DFT results

NiSi (Pnma, orthorhombic), randomly placed interstitial C atoms, 12.0 for every 100 lattice sites, starting position chosen with an ML potential | r2SCAN on PBEsol geometries (remark: the interstitials may not be on their most stable site; the lattice partly rebuilt itself on relaxing; a cell changed shape, which a film might not allow) | approximate percentage of the projected density of states at EF on Ni atoms: 80 % | approximate percentage of the projected density of states at EF on Si atoms: 15 % | approximate percentage of the projected density of states at EF on C atoms: 5 %
α-quartz O2Si (P3_221, trigonal), substitutional antimony on the silicon site | r2SCAN | unpaired-electron count n_unp at a net charge of +1: 0.0 | unpaired-electron count n_unp at a net charge of 0: 1 | unpaired-electron count n_unp at a net charge of -1: 0.0 | μ_Sb in the PAW sphere at defect charge state q = 0: 0.24 μ_B
MoOCl adspecies on the Si termination of Mo3Si(110) | rev-vdW-DF2 | shortest Mo–Si bond length between adsorbate and surface: 2.47 angstrom | shortest adsorbate-surface Mo-Mo bond length: 2.69 angstrom | shortest O–Si bond length between adsorbate and surface: 1.74 angstrom | shortest O–Mo bond length between adsorbate and surface: 2.24 angstrom | adsorbate Mo–Cl bond length: 2.29 angstrom | adsorbate Mo–O bond length: 2.00 angstrom
perovskite LaLuO3, (001) film at +2% biaxial strain, space group P21/m, pseudocubic axes a ≤ b, single domain at 0 K and fixed strain | PBEsol (remark: not checked against measurements) | avg. static dielectric constant κ: 34.5 | total (electronic + ionic) out-of-plane dielectric constant: 26.4 | εa(0): 35.5 | static κ along the b axis: 41.6 | static εr along c: 26.3